Computed values

compound & symmetry & case & theory & remark & surface energy [J/m²] & observed \\
\hline
Co3Cu3Al2 & R-3m & (10-10) surface, 3.5 Å film & SevenNet-l3i5 (machine-learned potential) & - & 1.86 & - \\
rock-salt HfC & Fm3̄m, no. 225 & (110)-oriented surface, thickness t = 9.7 Å & DFT-PBE & doubtful: it includes the strain energy of another functional's geometry & 3.85 & HfC (phase not stated): mean surface energy 1.825 J/m² (1773 K, multiphase equilibrium) \\
WMo₂ & Fmmm, no. 69 & (010)-oriented surface, thickness t = 8.9 Å & EAM (force field) & - & 2.31 & - \\
In₃Al₂GaP₃As₃ & Cm, no. 8 & (010)-oriented surface, thickness t = 12.3 Å & DFT (r2SCAN) & doubtful: it includes the strain energy of another functional's geometry & 0.78 & - \\